DFT results

Task: estimate the r2SCAN meta-GGA result for Li2CePN [#140].
Answer: VB1–VB2 splitting 0.01 eV

Q: What does r2SCAN+rVV10 give for Sr8AsN4 [#12]?
A: The plasma energy ħω_p is 1.30 eV, the Fermi velocity vF (rms) is 3.77 ×10⁵ m/s, the bulk resistivity × electron mean free path is 113 ×10⁻¹⁶ Ω m², the smallest principal plasma frequency is 0.69 eV, the plasma frequency along the direction where it is highest is 1.75 eV and the figure of merit ρλ along the optimal transport axis is 60.5 ×10⁻¹⁶ Ω m².

Task: estimate the r2SCAN meta-GGA result for ScPdPtCu [I-4m2].
Answer: average QTAIM charge of Sc 1.67 e, average QTAIM charge of Pd -0.58 e, average QTAIM charge of Pt -1.12 e and average QTAIM charge of Cu 0.03 e

Q: What does r2SCAN meta-GGA give for Na2HoTmS4 [#10]?
A: The atomic volume is 22.1 Å³ per atom.